1. austenitic GaMnNi$_{2}$: r²SCAN net magnetic moment μ 1.19 μB per atom [experiment: saturation moment per atom 1.04 μB]
2. NpPd5Al2 (space group I4/mmm): r²SCAN net magnetic moment μ 0.00 μB per atom